DFT results

## glassy InGaZnO4, reaction Ga-O + H2O → Ga-OH + H-O of one molecule with one Ga-O bond, single typical site, bond length 1.84 Å, target Ga coordination: 4 O, leaving O coordination: 2 Ga and 1 Zn, angles to the bond at O: 118°, 122°
PBE0-D3(BJ) on r2SCAN+rVV10 geometries results
remark: a learned potential made the glass; the attacked bond doesn't fully break
calculated band gap Eg at Γ for the transition structure: 3.19 eV
calculated zone-center band gap of the reacted supercell: 3.16 eV

## amorphous GeS2, reaction S-S + HBr → S-Br + H-S of one molecule with one S-S bond, at one 2.05 Å bond picked for a low transition state, with the attacked S bonded to 1 S and 1 Ge, and the leaving S to 1 S and 1 Ge at an angle of 101° to the bond
PBE0-D3(BJ) on r2SCAN+rVV10 geometries results
remark: a learned potential made the glass
calculated Γ-point band gap of the cell before the molecule is introduced: 2.79 eV
calculated band gap Eg of the simulation cell (Γ point, pre-reactive complex): 2.81 eV
calculated zone-center band gap of the reacted supercell: 2.76 eV